- cubic BaTiO3 in Pm-3m, no. 221, uniaxial strain ∥ [110]: +1.5%, transverse dimensions constant: GGA-PBEsol (remark: doubtful) hole effective mass (harmonic mean over directions) 1.110 m_0
- Tl6TaNbO8 in Amm2: RPBE hole effective mass (harmonic mean over directions) 0.777 m_0
- 2H-CuGaO2 in P63/mmc, no. 194, (0001) in-plane biaxial strain of +3%: r²SCAN+D3(BJ) (remark: doubtful) hole effective mass (harmonic mean over directions) 3.240 m_0
- clinopyroxene MgGeO3 in C2/c: GGA-PBE hole effective mass (harmonic mean over directions) 2.060 m_0